r2SCAN meta-GGA predicts that LiNb2Te4 in P3m1 has a largest atomic moment of 0.37 μB, a magnetisation of 0.02 T and a size of the spin polarisation at Fermi level of 26 %.